Within DFT (r2SCAN), YMg11Au (space group C2/m) is found to have a calculated bandgap energy of 0.00 eV.

La3Ge2Si2 (space group C2/m) was studied in DFT (r2SCAN), where its calculated bandgap energy equals 0.00 eV.

Within DFT (r2SCAN), Nd2RhSi3 (space group P6/mmm) (remark: 4f levels left out) is found to have a calculated bandgap energy of 0.00 eV.

Within hybrid DFT (HSE06), ordered Cs0.6Na0.4Cl (space group Immm) is found to have a calculated bandgap energy of 6.24 eV.

Within hybrid DFT (HSE06), RbNaSO4 (space group P21/m) is found to have a calculated bandgap energy of 7.03 eV.

MgAgAs-type ErPtSb was studied in hybrid DFT (HSE06) (remark: 4f levels left out), where its calculated bandgap energy equals 0.67 eV.

Rb3ScNb2O8 (space group P-3m1) was studied in hybrid DFT (HSE06), where its calculated bandgap energy equals 5.61 eV.

MnF3 (space group C2/c) was studied in GW (G0W0@HSE06), where its calculated bandgap energy equals 4.13 eV.